Q: What does r²SCAN give for a suspended (111)-oriented film, 1.24 nm in thickness, of orthorhombic TiSi2 in No. 70 (axes labelled so that a is shortest and c longest, 20-layer slab, both surfaces Si-terminated, cut plane 0.28 Å above the next Si layer, 4.4 F atoms/nm² in an ordered overlayer on the upper surface)?
A: The adsorption height of F relative to the highest film atom is 1.56 angstrom and the shortest F–Si adsorbate–substrate distance is 1.61 angstrom.